DFT results

- m-O₂Zr, germanium-vacancy pair (GeZr–VO), minimum-energy configuration at every charge state: r²SCAN (remark: the supercell may bias an open shell's anisotropy; not checked against measurements) minimum eigenvalue of the elastic dipole tensor P(q = -1), electron chemical potential at the VBM (positive for a defect that expands the host) 0.9 eV, elastic dipole tensor, middle principal component, q = -1, EF at VBM, positive if the defect expands the lattice 3.6 eV, largest principal value of the elastic dipole tensor in charge state -1 with the Fermi level at the VBM (positive for lattice expansion) 8.3 eV
- alpha-Al₂O₃ (space group R3̄c, No. 167), hydrogen-oxygen pair (Hᵢ–Oᵢ), minimum-energy configuration at every charge state: DD-r2SCAN (remark: not checked against measurements) minimum eigenvalue of the elastic dipole tensor P(q = +1), electron chemical potential at the VBM (positive for a defect that expands the host) 11.3 eV, elastic dipole tensor, middle principal component, q = +1, EF at VBM, positive if the defect expands the lattice 18.0 eV, largest principal value of the elastic dipole tensor in charge state +1 with the Fermi level at the VBM (positive for lattice expansion) 26.1 eV
- 4H-SiC (space group P63mc), O on C's site next to a vacancy of C, in its lowest form at each charge: r²SCAN (remark: not checked against measurements) minimum eigenvalue of the elastic dipole tensor P(q = +2), electron chemical potential at the VBM (positive for a defect that expands the host) -15.6 eV, elastic dipole tensor, middle principal component, q = +2, EF at VBM, positive if the defect expands the lattice -6.2 eV, largest principal value of the elastic dipole tensor in charge state +2 with the Fermi level at the VBM (positive for lattice expansion) 15.9 eV
- tetragonal GeO₂, interstitial nitrogen atom (Nᵢ), most stable configuration on the diffusion path: r²SCAN (remark: not checked against measurements) minimum eigenvalue of the elastic dipole tensor P(q = +1), electron chemical potential at the VBM (positive for a defect that expands the host) 3.5 eV, elastic dipole tensor, middle principal component, q = +1, EF at VBM, positive if the defect expands the lattice 20.9 eV, largest principal value of the elastic dipole tensor in charge state +1 with the Fermi level at the VBM (positive for lattice expansion) 34.1 eV
- HfO2 (space group Pca21), C on O's site next to Ti on Hf's site, in its lowest form at each charge: DD-r2SCAN (remark: the pair may not be bound; the supercell may bias an open shell's anisotropy; not checked against measurements) minimum eigenvalue of the elastic dipole tensor P(q = -3), electron chemical potential at the VBM (positive for a defect that expands the host) 8.3 eV, elastic dipole tensor, middle principal component, q = -3, EF at VBM, positive if the defect expands the lattice 18.6 eV, largest principal value of the elastic dipole tensor in charge state -3 with the Fermi level at the VBM (positive for lattice expansion) 22.6 eV
- B4 OZn, nitrogen-hydrogen pair (N_O–Hᵢ), minimum-energy configuration at every charge state: DD-r2SCAN (remark: not checked against measurements) minimum eigenvalue of the elastic dipole tensor P(q = +1), electron chemical potential at the VBM (positive for a defect that expands the host) 7.4 eV, elastic dipole tensor, middle principal component, q = +1, EF at VBM, positive if the defect expands the lattice 8.7 eV, largest principal value of the elastic dipole tensor in charge state +1 with the Fermi level at the VBM (positive for lattice expansion) 10.4 eV
- β-Si3N4 (space group P63/m), C on N's site next to P on Si's site, in its lowest form at each charge: DD-r2SCAN (remark: not checked against measurements) lowest eigenvalue of the elastic dipole tensor in charge state 0 (positive for lattice expansion) -3.6 eV, second-largest principal component of the elastic dipole tensor for charge state 0 (positive if the defect expands the lattice) 1.0 eV, maximum eigenvalue of the elastic dipole tensor Pij for q = 0 (positive = expansive) 3.0 eV
- θ-TaN (space group P-6m2), P on Ta's site: GGA-PBEsol (remark: not checked against measurements) P_min, lowest principal value of the elastic dipole tensor Pij (P > 0 for expansion) -2.8 eV, middle principal value of the elastic dipole tensor Pij (positive = expands the crystal) -0.6 eV, maximum eigenvalue of the elastic dipole tensor Pij (positive = expansive) 0.9 eV
- beta-Ga₂O₃ (space group C2/m, No. 12), nitrogen-hydrogen pair (N_O–Hᵢ), minimum-energy configuration at every charge state: r²SCAN (remark: the pair may not be bound; the supercell may bias an open shell's anisotropy; not checked against measurements) minimum eigenvalue of the elastic dipole tensor P(q = +3), electron chemical potential at the VBM (positive for a defect that expands the host) -1.7 eV, elastic dipole tensor, middle principal component, q = +3, EF at VBM, positive if the defect expands the lattice 13.1 eV, largest principal value of the elastic dipole tensor in charge state +3 with the Fermi level at the VBM (positive for lattice expansion) 16.5 eV
- monoclinic HfO₄Zr (space group Pc, No. 7), nitrogen at the oxygen position (NO), ordered phase of the alloy, minimum-energy defect configuration at each q: r²SCAN (remark: the supercell may bias an open shell's anisotropy; not checked against measurements) minimum eigenvalue of the elastic dipole tensor P(q = +2), electron chemical potential at the VBM (positive for a defect that expands the host) 4.1 eV, elastic dipole tensor, middle principal component, q = +2, EF at VBM, positive if the defect expands the lattice 7.6 eV, largest principal value of the elastic dipole tensor in charge state +2 with the Fermi level at the VBM (positive for lattice expansion) 14.0 eV
- diamond cubic Si (space group Fd3̄m, No. 227), tungsten on a lattice site (WSi), minimum-energy configuration at every charge state: r²SCAN minimum eigenvalue of the elastic dipole tensor P(q = -1), electron chemical potential at the VBM (positive for a defect that expands the host) 1.7 eV, elastic dipole tensor, middle principal component, q = -1, EF at VBM, positive if the defect expands the lattice 1.7 eV, largest principal value of the elastic dipole tensor in charge state -1 with the Fermi level at the VBM (positive for lattice expansion) 4.4 eV
- C (space group Fd-3m), O on C's site next to O on C's site, in its lowest form at each charge: r²SCAN (remark: the spin is unsure) lowest eigenvalue of the elastic dipole tensor in charge state 0 (positive for lattice expansion) -8.1 eV, second-largest principal component of the elastic dipole tensor for charge state 0 (positive if the defect expands the lattice) 18.3 eV, maximum eigenvalue of the elastic dipole tensor Pij for q = 0 (positive = expansive) 41.7 eV
- bixbyite O₃Y₂, zirconium at the yttrium position (ZrY), minimum-energy configuration at every charge state: r²SCAN (remark: not checked against measurements) minimum eigenvalue of the elastic dipole tensor P(q = -1), electron chemical potential at the VBM (positive for a defect that expands the host) -3.8 eV, elastic dipole tensor, middle principal component, q = -1, EF at VBM, positive if the defect expands the lattice 0.4 eV, largest principal value of the elastic dipole tensor in charge state -1 with the Fermi level at the VBM (positive for lattice expansion) 2.6 eV
- monoclinic GaInO₄Zn (space group P2/m, No. 10), fluorine-fluorine pair (F_O–Fᵢ), no cation disorder, lowest-energy defect geometry at each charge: DD-r2SCAN (remark: the supercell may bias an open shell's anisotropy; not checked against measurements) minimum eigenvalue of the elastic dipole tensor P(q = +1), electron chemical potential at the VBM (positive for a defect that expands the host) 12.4 eV, elastic dipole tensor, middle principal component, q = +1, EF at VBM, positive if the defect expands the lattice 14.6 eV, largest principal value of the elastic dipole tensor in charge state +1 with the Fermi level at the VBM (positive for lattice expansion) 17.8 eV
- bixbyite In₂O₃, iron at the indium position (FeIn), minimum-energy configuration at every charge state: r²SCAN (remark: the supercell may bias an open shell's anisotropy; not checked against measurements) minimum eigenvalue of the elastic dipole tensor P(q = +1), electron chemical potential at the VBM (positive for a defect that expands the host) -11.8 eV, elastic dipole tensor, middle principal component, q = +1, EF at VBM, positive if the defect expands the lattice -8.3 eV, largest principal value of the elastic dipole tensor in charge state +1 with the Fermi level at the VBM (positive for lattice expansion) -4.6 eV
- w-AlN, hafnium-vacancy pair (HfAl–VAl), most stable configuration on the diffusion path: GGA-PBEsol (remark: a rival form or path lies close; not checked against measurements) minimum eigenvalue of the elastic dipole tensor P(q = -2), electron chemical potential at the VBM (positive for a defect that expands the host) -13.9 eV, elastic dipole tensor, middle principal component, q = -2, EF at VBM, positive if the defect expands the lattice 24.9 eV, largest principal value of the elastic dipole tensor in charge state -2 with the Fermi level at the VBM (positive for lattice expansion) 27.7 eV
- α-quartz O₂Si, oxygen divacancy (VO–VO), minimum-energy configuration at every charge state: DD-r2SCAN (remark: the supercell may bias an open shell's anisotropy; not checked against measurements) minimum eigenvalue of the elastic dipole tensor P(q = -1), electron chemical potential at the VBM (positive for a defect that expands the host) -6.5 eV, elastic dipole tensor, middle principal component, q = -1, EF at VBM, positive if the defect expands the lattice -1.3 eV, largest principal value of the elastic dipole tensor in charge state -1 with the Fermi level at the VBM (positive for lattice expansion) 0.7 eV
- fluorite-type CoSi2 (space group Fm-3m), Ag on Co's site next to a vacancy of Co, in the lowest form on its migration path: r²SCAN (remark: not checked against measurements) P_min, lowest principal value of the elastic dipole tensor Pij (P > 0 for expansion) 6.4 eV, middle principal value of the elastic dipole tensor Pij (positive = expands the crystal) 9.3 eV, maximum eigenvalue of the elastic dipole tensor Pij (positive = expansive) 10.1 eV
- MnP-type NiSi (space group Pnma, No. 62), rhodium at the nickel position (RhNi): GGA-PBEsol (remark: not checked against measurements) P_min, lowest principal value of the elastic dipole tensor Pij (P > 0 for expansion) 4.2 eV, middle principal value of the elastic dipole tensor Pij (positive = expands the crystal) 5.2 eV, maximum eigenvalue of the elastic dipole tensor Pij (positive = expansive) 6.3 eV
- wurtzite GaN (space group P63mc), interstitial Au, in its lowest form at each charge: DD-r2SCAN (remark: not checked against measurements) lowest eigenvalue of the elastic dipole tensor in charge state 0 (positive for lattice expansion) 27.5 eV, second-largest principal component of the elastic dipole tensor for charge state 0 (positive if the defect expands the lattice) 28.8 eV, maximum eigenvalue of the elastic dipole tensor Pij for q = 0 (positive = expansive) 37.1 eV
- CuAu-I ordered As₂GaIn (space group P4̄m2, No. 115), manganese at the gallium position (MnGa), ordered phase of the alloy, minimum-energy defect configuration at each q: r²SCAN (remark: not checked against measurements) minimum eigenvalue of the elastic dipole tensor P(q = -1), electron chemical potential at the VBM (positive for a defect that expands the host) 0.8 eV, elastic dipole tensor, middle principal component, q = -1, EF at VBM, positive if the defect expands the lattice 0.8 eV, largest principal value of the elastic dipole tensor in charge state -1 with the Fermi level at the VBM (positive for lattice expansion) 2.1 eV